Computed values

| formula | symmetry | theory | Γ-point frequency of the computational cell's topmost phonon branch [cm⁻¹] | energy relative to the P3m1 ordering with 50% unlike pairs [meV per atom] |
|---|---|---|---|---|
| NaLiS2 | P-6m2 | MACE-MPA-0 (machine-learned potential) | 459.8 | -0.153 |